Calculated properties

Compound, Space group, Case, Method, Remark, Result
ordered InSe₀.₅S₀.₅, Pmn2₁, -, DFT (r2SCAN), -, conduction-band effective mass 0.32 m_0
Zr₂PdAl, -, "(110) film, ca. 11 Å thick", HISS, -, density of states within about 0.2 eV of the Fermi energy 0.444 states/eV per atom
LiGaMn₂O₆, R3, -, SevenNet-l3i5 (machine-learned potential), -, second-order elastic constant C44 71.00 GPa; VRH Poisson's ratio 0.275
In3Ga2P2As3, Cm, "Ge substituting for P (next to 2 Ga and 2 In), 1 in 6", DFT (r2SCAN), -, energy of substitution 1.43 eV
Pd₅Ni, P4/mmm, "(101)-oriented surface, 10.6 Å slab", HISS, -, density of states within about 0.2 eV of the Fermi energy 0.261 states/eV per atom; spin polarization near the Fermi level -33.05 %; largest single-site spin moment (m_max) 1.549 μB
cubic cadmium telluride, -, "Mo-on-Cd substitution (Mo(Cd)), substitution level 1/16", DFT (PBEsol), "doubtful: a missing or small moment may come from starting with too little spin, or none", M_tot per cell 0.248 μB; largest single-site spin moment (m_max) 0.186 μB
TaRu2, I41/amd, "(001) surface, 18.0 Å film", WC, -, density of states within about 0.2 eV of the Fermi energy 0.948 states/eV per atom
RhCo2Pt, -, "(100) film, about 7 Å thick", DFT (PBEsol), -, lattice parameter along the a axis 3.687 Å; lattice parameter b 7.404 Å; ⟨dNN⟩ 2.509 Å; thickness excluding van der Waals radii 5.520 Å